DFT results

Within HISS+SOC, LaCu2Ge2 (space group I4/mmm) is found to have a density of electronic states g(E) within roughly 0.2 eV on either side of the Fermi level of 0.214 states/eV per atom.
Sc2IrAg (space group P4/mmm) was studied in DFT-r2SCAN, where its density of electronic states g(E) within roughly 0.2 eV on either side of the Fermi level equals 0.559 states/eV per atom, its ⟨vF⟩ equals 4.163 10⁵ m/s, its directionally averaged bare plasma frequency equals 4.590 eV, its ab-plane unscreened plasma frequency equals 4.158 eV, its Drude plasma energy ħω_p along the c axis equals 5.351 eV and its direction-averaged resistivity scaling figure of merit (ρ0λ) equals 13.10 10⁻¹⁶ Ω m².
Within r²SCAN+SOC, YZn2Ga2 (space group I4/mmm) is found to have a density of electronic states g(E) within roughly 0.2 eV on either side of the Fermi level of 0.239 states/eV per atom.
TaB2 (space group R-3m) was studied in DFT (LDA), where its density of electronic states g(E) within roughly 0.2 eV on either side of the Fermi level equals 0.415 states/eV per atom and its ⟨vF⟩ equals 5.593 10⁵ m/s.
Al4N3Sb (space group P3m1) (at 3 GPa) was studied in DFT (LDA), where its density of electronic states g(E) within roughly 0.2 eV on either side of the Fermi level equals 0.133 states/eV per atom.
VNi5 (space group C2/m) (+1.5% uniaxial strain along [001]) was studied in optB86b-vdW, where its density of electronic states g(E) within roughly 0.2 eV on either side of the Fermi level equals 1.035 states/eV per atom.
Within PBEsol+SOC, PuCl3 (plutonium(III) chloride) (space group P63/m) (+3% biaxial strain in the (0001) plane) (remark: doubtful) is found to have a density of electronic states g(E) within roughly 0.2 eV on either side of the Fermi level of 2.027 states/eV per atom.
Within DFT-r2SCAN, Ti2VC2 (space group R-3m) is found to have a density of electronic states g(E) within roughly 0.2 eV on either side of the Fermi level of 0.740 states/eV per atom, a directionally averaged bare plasma frequency of 3.701 eV, an ab-plane unscreened plasma frequency of 3.793 eV, a Drude plasma energy ħω_p along the c axis of 3.509 eV, a direction-averaged resistivity scaling figure of merit (ρ0λ) of 10.99 10⁻¹⁶ Ω m² and a (ρλ)_ab of 9.982 10⁻¹⁶ Ω m².
W2Nb3C5 (space group P-6m2) was studied in WC, where its density of electronic states g(E) within roughly 0.2 eV on either side of the Fermi level equals 0.543 states/eV per atom.
Within r²SCAN+SOC, Ti2CN (space group Pnnm) (on the lattice of Zr2CN) is found to have a density of electronic states g(E) within roughly 0.2 eV on either side of the Fermi level of 0.413 states/eV per atom.
Within N12, PdGaIn4 (space group P4/mmm) (remark: doubtful) is found to have a density of electronic states g(E) within roughly 0.2 eV on either side of the Fermi level of 0.321 states/eV per atom.
Within WC, NiSiGe (space group F-43m) is found to have a density of electronic states g(E) within roughly 0.2 eV on either side of the Fermi level of 0.331 states/eV per atom and a ⟨vF⟩ of 7.475 10⁵ m/s.
Within BEEF-vdW, Ni3Si (trinickel silicide) (space group Pm-3m) (+6.75% shear strain between [110] and [001]) is found to have a density of electronic states g(E) within roughly 0.2 eV on either side of the Fermi level of 0.593 states/eV per atom, a ⟨vF⟩ of 1.479 10⁵ m/s, a strain energy of 20.02 meV atom⁻¹ and a τ_shear of 8.731 GPa.
SnNI (space group P4/nmm) was studied in rVV10+SOC, where its density of electronic states g(E) within roughly 0.2 eV on either side of the Fermi level equals 0.755 states/eV per atom.
Within r²SCAN+SOC, Au2GaSb (space group R-3m) is found to have a density of electronic states g(E) within roughly 0.2 eV on either side of the Fermi level of 0.427 states/eV per atom and a ⟨vF⟩ of 10.93 10⁵ m/s.
Sc2Si (space group Cmcm) was studied in DFT-PBEsol, where its density of electronic states g(E) within roughly 0.2 eV on either side of the Fermi level equals 0.686 states/eV per atom, its directionally averaged bare plasma frequency equals 1.797 eV and its direction-averaged resistivity scaling figure of merit (ρ0λ) equals 40.03 10⁻¹⁶ Ω m².